First-principles data

| Formula | Method | Remark | Energy of the surface-bond-breaking configuration relative to the lowest-energy intact configuration [eV] |
|---|---|---|---|
| a 2-atom Mn cluster on bare InP(110) | r2SCAN+rVV10 | this method missed its lab check; reactions weren't searched for, so a lower one may exist | -0.45 |
| a 6-atom Fe cluster on Si(111), with one CH3 on each top Si atom | r2SCAN+rVV10 | this method missed its lab check; reactions weren't searched for, so a lower one may exist | -0.12 |